Computed values

DFT-r2SCAN predicts that CaMgAu2 (R-3m, no. 166) has a density of states N(E) averaged over approximately E_F ± 0.2 eV of 0.441 states/eV per atom and an average v_F of 7.797 10⁵ m/s.
DFT-PBEsol gives a (101)-oriented surface of Y5CuGa4 (P4/mmm, no. 123) (3.4 Å thick film) a density of states N(E) averaged over approximately E_F ± 0.2 eV of 1.072 states/eV per atom.
DFT-r2SCAN gives a (11-20)-oriented surface of Ba3SnN (P63/mmc, no. 194) (7.6 Å thick film) a density of states N(E) averaged over approximately E_F ± 0.2 eV of 0.970 states/eV per atom.
BEEF-vdW gives a (010)-oriented surface of SnSi3CGe3 (Amm2, no. 38) (20.6 Å thick film) (remark: doubtful: the cells may differ in a second way, such as a distortion that only some of them made, so their differences needn't come from the stated change) a density of states N(E) averaged over approximately E_F ± 0.2 eV of 0.253 states/eV per atom.
DFT-PBEsol predicts that the (010) surface of Mn6Co5Ga (Cmmm) (6.0 Å film) has a density of states N(E) averaged over approximately E_F ± 0.2 eV of 1.259 states/eV per atom and a maximum spin magnetic moment on a single atom of 3.248 μB.
DFT-HSE06 gives a (100)-oriented surface of YScGa (P4/nmm, no. 129) (6.4 Å thick film) a density of states N(E) averaged over approximately E_F ± 0.2 eV of 0.747 states/eV per atom.
r2SCAN+rVV10 gives a (10-10)-oriented surface of RhNi2Te6 (P-31m, no. 162) (5.8 Å thick film) a density of states N(E) averaged over approximately E_F ± 0.2 eV of 0.840 states/eV per atom.
HISS predicts that a (10-10)-oriented surface of Fe2Co3Ge (P-3m1, no. 164) (10.3 Å thick film) has a density of states N(E) averaged over approximately E_F ± 0.2 eV of 0.176 states/eV per atom, a spin polarization around the Fermi energy of 27.35 % and a maximum spin magnetic moment on a single atom of 3.352 μB.
DFT-r2SCAN predicts that Co5NiCu (R3m, no. 160) has a density of states N(E) averaged over approximately E_F ± 0.2 eV of 0.804 states/eV per atom, a spin polarization around the Fermi energy of -67.37 % and a maximum spin magnetic moment on a single atom of 1.951 μB.
r2SCAN+rVV10 gives a (10-10)-oriented surface of Zr3Ni4Si2 (P-62m, no. 189) (21.8 Å thick film) a density of states N(E) averaged over approximately E_F ± 0.2 eV of 0.887 states/eV per atom.
DFT-HSE06 predicts that a (100)-oriented film of FeIr2Pt (around 8 angstroms thick, outermost iron swapped out for cobalt) has a density of states N(E) averaged over approximately E_F ± 0.2 eV of 0.494 states/eV per atom, a spin polarization around the Fermi energy of -3.05 % and a maximum spin magnetic moment on a single atom of 3.637 μB.
DFT-HSE06 gives the (100) surface of YCo2Si2 (I4/mmm) (5.7 Å film) (remark: doubtful) a density of states N(E) averaged over approximately E_F ± 0.2 eV of 0.434 states/eV per atom.
DFT-r2SCAN predicts that Ni3Sn2Sb2 (Cm) has a density of states N(E) averaged over approximately E_F ± 0.2 eV of 0.402 states/eV per atom.
optB88-vdW gives a (101)-oriented surface of YCoSb2 (P4/nmm, no. 129) (7.8 Å thick film) a density of states N(E) averaged over approximately E_F ± 0.2 eV of 0.673 states/eV per atom, a spin polarization around the Fermi energy of -2.45 % and a maximum spin magnetic moment on a single atom of 0.680 μB.
MGGAC predicts that a (010)-oriented surface of Ge3Se4 (C2/m, no. 12) (9.3 Å thick film) has a density of states N(E) averaged over approximately E_F ± 0.2 eV of 0.308 states/eV per atom.
rev-vdW-DF2 predicts that a (10-10)-oriented surface of Ti3Ir2Zn3 (P-62m, no. 189) (12.0 Å thick film) has a density of states N(E) averaged over approximately E_F ± 0.2 eV of 0.791 states/eV per atom.